DFT results

PBE0-D3(BJ) run on gas-phase reaction IrBr2 → IrBr + Br (remark: spin-orbit coupling is treated only roughly) finished: d(Ir-Br) to the leaving ligand in the reactant = 2.308 angstrom, total bond order to the leaving ligand (Wiberg-Mayer analysis) = 0.94, compliance-based force constant of the bond that breaks = 266 N/m, Bader charge of the leaving ligand in the reactant = -0.30 e, De (frozen fragment geometries) = 370 kJ mol⁻¹